Calculations on Zr2Fe3Rh in P6_3/mmc with r2SCAN meta-GGA yield an avg. Bader vol. (Zr) of 14.3 Å3, an avg. Bader vol. (Fe) of 14.3 Å3 and an avg. Bader vol. (Rh) of 19.8 Å3. With r2SCAN meta-GGA, we obtain for Sm3TlC in Pm-3m an avg. Bader vol. (Sm) of 21.3 Å3, an avg. Bader vol. (Tl) of 45.9 Å3 and an avg. Bader vol. (C) of 18.1 Å3. Calculations on Cu8TeS4 in Cm with r2SCAN meta-GGA yield an avg. Bader vol. (Cu) of 13.6 Å3, an avg. Bader vol. (Te) of 33.6 Å3 and an avg. Bader vol. (S) of 22.8 Å3. With r2SCAN+rVV10, we obtain for BaCuBi2 in P4/nmm an avg. Bader vol. (Ba) of 28.1 Å3, an avg. Bader vol. (Cu) of 16.8 Å3 and an avg. Bader vol. (Bi) of 38.2 Å3.